formula, symmetry, method, result
Ag8Sn3, "C2/m, no. 12", r²SCAN, Fermi-level DOS projected onto Ag 4d orbitals (per eV per Ag atom) 0.058; Fermi-level DOS projected onto Sn 5s orbitals (per eV per Sn atom) 0.092; Fermi-level DOS projected onto Sn 5p orbitals (per eV per Sn atom) 0.58
Ba2Mg5Ag4, "Fmmm, no. 69", r²SCAN, Fermi-level DOS projected onto Ba 5d orbitals (per eV per Ba atom) 0.81; Fermi-level DOS projected onto Ag 4d orbitals (per eV per Ag atom) 0.023
Sr3Ga2Al3, "P6_3/mmc, no. 194", r²SCAN, Fermi-level DOS projected onto Sr 4d orbitals (per eV per Sr atom) 0.36; Fermi-level DOS projected onto Ga 4s orbitals (per eV per Ga atom) 0.029; Fermi-level DOS projected onto Ga 4p orbitals (per eV per Ga atom) 0.45; Fermi-level DOS projected onto Al 3p orbitals (per eV per Al atom) 0.27
RhGa4Al, "I4/mcm, no. 140", r²SCAN, Fermi-level DOS projected onto Rh 4d orbitals (per eV per Rh atom) 0.31; Fermi-level DOS projected onto Ga 4s orbitals (per eV per Ga atom) 0.094; Fermi-level DOS projected onto Ga 4p orbitals (per eV per Ga atom) 0.38; Fermi-level DOS projected onto Al 3p orbitals (per eV per Al atom) 0.16
La3SiTe2, Immm, r2SCAN+rVV10, Fermi-level DOS projected onto La 5d orbitals (per eV per La atom) 0.55; Fermi-level DOS projected onto La 4f orbitals (per eV per La atom) 0.079; Fermi-level DOS projected onto Si 3p orbitals (per eV per Si atom) 0.14; Fermi-level DOS projected onto Te 5s orbitals (per eV per Te atom) 0.002; Fermi-level DOS projected onto Te 5p orbitals (per eV per Te atom) 0.056
Sc3ZrZn8, "P3m1, no. 156", r²SCAN, Fermi-level DOS projected onto Sc 3d orbitals (per eV per Sc atom) 1.16; Fermi-level DOS projected onto Zr 4d orbitals (per eV per Zr atom) 1.09; Fermi-level DOS projected onto Zn 3d orbitals (per eV per Zn atom) 0.014
Ca5MnPb3, P63/mcm, r²SCAN, Fermi-level DOS projected onto Ca 3d orbitals (per eV per Ca atom) 0.23; Fermi-level DOS projected onto Mn 3d orbitals (per eV per Mn atom) 0.14; Fermi-level DOS projected onto Pb 6s orbitals (per eV per Pb atom) 0.005; Fermi-level DOS projected onto Pb 6p orbitals (per eV per Pb atom) 0.39
ZrTaMn2, P4/mmm, r²SCAN, Fermi-level DOS projected onto Zr 4d orbitals (per eV per Zr atom) 0.23; Fermi-level DOS projected onto Ta 5d orbitals (per eV per Ta atom) 0.18; Fermi-level DOS projected onto Mn 3d orbitals (per eV per Mn atom) 0.71
La2Cu4GaAl, P-3m1, r²SCAN, Fermi-level DOS projected onto La 5d orbitals (per eV per La atom) 1.38; Fermi-level DOS projected onto La 4f orbitals (per eV per La atom) 0.10; Fermi-level DOS projected onto Cu 3d orbitals (per eV per Cu atom) 0.13; Fermi-level DOS projected onto Ga 4s orbitals (per eV per Ga atom) 0.025; Fermi-level DOS projected onto Ga 4p orbitals (per eV per Ga atom) 0.67; Fermi-level DOS projected onto Al 3p orbitals (per eV per Al atom) 0.66
CaMg6Ga, "Amm2, no. 38", r²SCAN, Fermi-level DOS projected onto Ca 3d orbitals (per eV per Ca atom) 0.62; Fermi-level DOS projected onto Ga 4s orbitals (per eV per Ga atom) 0.055; Fermi-level DOS projected onto Ga 4p orbitals (per eV per Ga atom) 0.60
Ca3Y2ScTe6, C2/m, r2SCAN+rVV10, Fermi-level DOS projected onto Ca 3d orbitals (per eV per Ca atom) 0.27; Fermi-level DOS projected onto Y 4d orbitals (per eV per Y atom) 1.03; Fermi-level DOS projected onto Sc 3d orbitals (per eV per Sc atom) 1.82; Fermi-level DOS projected onto Te 5s orbitals (per eV per Te atom) 0.004; Fermi-level DOS projected onto Te 5p orbitals (per eV per Te atom) 0.060
ScV5Ru6, Cmmm, r²SCAN, Fermi-level DOS projected onto Sc 3d orbitals (per eV per Sc atom) 0.16; Fermi-level DOS projected onto V 3d orbitals (per eV per V atom) 0.94; Fermi-level DOS projected onto Ru 4d orbitals (per eV per Ru atom) 0.36
Ta2Cr4Ge3C3, "C2/c, no. 15", r²SCAN, Fermi-level DOS projected onto Ta 5d orbitals (per eV per Ta atom) 0.61; Fermi-level DOS projected onto Cr 3d orbitals (per eV per Cr atom) 1.12; Fermi-level DOS projected onto Ge 4s orbitals (per eV per Ge atom) 0.017; Fermi-level DOS projected onto Ge 4p orbitals (per eV per Ge atom) 0.16; Fermi-level DOS projected onto C 2p orbitals (per eV per C atom) 0.087
Mg3AgGa2, "P4/mmm, no. 123", r²SCAN, Fermi-level DOS projected onto Ag 4d orbitals (per eV per Ag atom) 0.030; Fermi-level DOS projected onto Ga 4s orbitals (per eV per Ga atom) 0.11; Fermi-level DOS projected onto Ga 4p orbitals (per eV per Ga atom) 0.43
AuGeBi, "C2, no. 5", r2SCAN+rVV10, Fermi-level DOS projected onto Au 5d orbitals (per eV per Au atom) 0.039; Fermi-level DOS projected onto Ge 4s orbitals (per eV per Ge atom) 0.035; Fermi-level DOS projected onto Ge 4p orbitals (per eV per Ge atom) 0.13; Fermi-level DOS projected onto Bi 6s orbitals (per eV per Bi atom) 0.014; Fermi-level DOS projected onto Bi 6p orbitals (per eV per Bi atom) 0.15
Ba5In2Ge, "I4/mcm, no. 140", r²SCAN, Fermi-level DOS projected onto Ba 5d orbitals (per eV per Ba atom) 0.41; Fermi-level DOS projected onto In 5s orbitals (per eV per In atom) 0.021; Fermi-level DOS projected onto In 5p orbitals (per eV per In atom) 0.56; Fermi-level DOS projected onto Ge 4s orbitals (per eV per Ge atom) 0.007; Fermi-level DOS projected onto Ge 4p orbitals (per eV per Ge atom) 0.22
Zr4Zn3In, P4/mmm, r²SCAN, Fermi-level DOS projected onto Zr 4d orbitals (per eV per Zr atom) 0.77; Fermi-level DOS projected onto Zn 3d orbitals (per eV per Zn atom) 0.009; Fermi-level DOS projected onto In 5s orbitals (per eV per In atom) 0.026; Fermi-level DOS projected onto In 5p orbitals (per eV per In atom) 0.094
Y3Pd2Pt, "P2_1/m, no. 11", r²SCAN, Fermi-level DOS projected onto Y 4d orbitals (per eV per Y atom) 0.79; Fermi-level DOS projected onto Pd 4d orbitals (per eV per Pd atom) 0.10; Fermi-level DOS projected onto Pt 5d orbitals (per eV per Pt atom) 0.11
Ho3Co4Ge13, "Pm-3n, no. 223", r²SCAN, Fermi-level DOS projected onto Ho 5d orbitals (per eV per Ho atom) 0.27; Fermi-level DOS projected onto Co 3d orbitals (per eV per Co atom) 0.36; Fermi-level DOS projected onto Ge 4s orbitals (per eV per Ge atom) 0.036; Fermi-level DOS projected onto Ge 4p orbitals (per eV per Ge atom) 0.21
YSc4Se5, Immm, r²SCAN, Fermi-level DOS projected onto Y 4d orbitals (per eV per Y atom) 0.70; Fermi-level DOS projected onto Sc 3d orbitals (per eV per Sc atom) 1.10; Fermi-level DOS projected onto Se 4p orbitals (per eV per Se atom) 0.069
antiperovskite Sr3SnO, Pm-3m, r2SCAN+rVV10, Fermi-level DOS projected onto Sr 4d orbitals (per eV per Sr atom) 0.003; Fermi-level DOS projected onto Sn 5s orbitals (per eV per Sn atom) 0.00; Fermi-level DOS projected onto Sn 5p orbitals (per eV per Sn atom) 0.006; Fermi-level DOS projected onto O 2p orbitals (per eV per O atom) 0.00
RuSb4, "C2/c, no. 15", r2SCAN+rVV10, Fermi-level DOS projected onto Ru 4d orbitals (per eV per Ru atom) 0.063; Fermi-level DOS projected onto Sb 5s orbitals (per eV per Sb atom) 0.006; Fermi-level DOS projected onto Sb 5p orbitals (per eV per Sb atom) 0.018
MoZn3, "Pm-3m, no. 221", r²SCAN, Fermi-level DOS projected onto Mo 4d orbitals (per eV per Mo atom) 0.61; Fermi-level DOS projected onto Zn 3d orbitals (per eV per Zn atom) 0.011
Sc3Pd2Zn9, Immm, r²SCAN, Fermi-level DOS projected onto Sc 3d orbitals (per eV per Sc atom) 1.31; Fermi-level DOS projected onto Pd 4d orbitals (per eV per Pd atom) 0.17; Fermi-level DOS projected onto Zn 3d orbitals (per eV per Zn atom) 0.011
Sr2Rh5Sn4, "Fmmm, no. 69", r²SCAN, Fermi-level DOS projected onto Sr 4d orbitals (per eV per Sr atom) 0.26; Fermi-level DOS projected onto Rh 4d orbitals (per eV per Rh atom) 0.48; Fermi-level DOS projected onto Sn 5s orbitals (per eV per Sn atom) 0.051; Fermi-level DOS projected onto Sn 5p orbitals (per eV per Sn atom) 0.37
Ti6Sn2As, "P-62m, no. 189", r²SCAN, Fermi-level DOS projected onto Ti 3d orbitals (per eV per Ti atom) 0.75; Fermi-level DOS projected onto Sn 5s orbitals (per eV per Sn atom) 0.002; Fermi-level DOS projected onto Sn 5p orbitals (per eV per Sn atom) 0.10; Fermi-level DOS projected onto As 4s orbitals (per eV per As atom) 0.003; Fermi-level DOS projected onto As 4p orbitals (per eV per As atom) 0.033
Ti3Rh4Sn, "Pmma, no. 51", r²SCAN, Fermi-level DOS projected onto Ti 3d orbitals (per eV per Ti atom) 1.00; Fermi-level DOS projected onto Rh 4d orbitals (per eV per Rh atom) 0.40; Fermi-level DOS projected onto Sn 5s orbitals (per eV per Sn atom) 0.008; Fermi-level DOS projected onto Sn 5p orbitals (per eV per Sn atom) 0.19
ZrCuZn11, "C2/m, no. 12", r²SCAN, Fermi-level DOS projected onto Zr 4d orbitals (per eV per Zr atom) 0.76; Fermi-level DOS projected onto Cu 3d orbitals (per eV per Cu atom) 0.046; Fermi-level DOS projected onto Zn 3d orbitals (per eV per Zn atom) 0.005
La3TlC, "Pm-3m, no. 221", r²SCAN, Fermi-level DOS projected onto La 5d orbitals (per eV per La atom) 0.46; Fermi-level DOS projected onto La 4f orbitals (per eV per La atom) 0.073; Fermi-level DOS projected onto Tl 6s orbitals (per eV per Tl atom) 0.006; Fermi-level DOS projected onto Tl 6p orbitals (per eV per Tl atom) 0.62; Fermi-level DOS projected onto C 2p orbitals (per eV per C atom) 0.42
Sc5Fe2Cu, "I4/mcm, no. 140", r²SCAN, Fermi-level DOS projected onto Sc 3d orbitals (per eV per Sc atom) 0.70; Fermi-level DOS projected onto Fe 3d orbitals (per eV per Fe atom) 0.41; Fermi-level DOS projected onto Cu 3d orbitals (per eV per Cu atom) 0.059
Sr2Ca5Sn3N2, "Cmmm, no. 65", r²SCAN, Fermi-level DOS projected onto Sr 4d orbitals (per eV per Sr atom) 0.13; Fermi-level DOS projected onto Ca 3d orbitals (per eV per Ca atom) 0.030; Fermi-level DOS projected onto Sn 5s orbitals (per eV per Sn atom) 0.030; Fermi-level DOS projected onto Sn 5p orbitals (per eV per Sn atom) 0.16; Fermi-level DOS projected onto N 2p orbitals (per eV per N atom) 0.029
NiInZrSe3, P21/m, r²SCAN, Fermi-level DOS projected onto Ni 3d orbitals (per eV per Ni atom) 1.31; Fermi-level DOS projected onto In 5s orbitals (per eV per In atom) 0.11; Fermi-level DOS projected onto In 5p orbitals (per eV per In atom) 0.050; Fermi-level DOS projected onto Zr 4d orbitals (per eV per Zr atom) 0.25; Fermi-level DOS projected onto Se 4p orbitals (per eV per Se atom) 0.22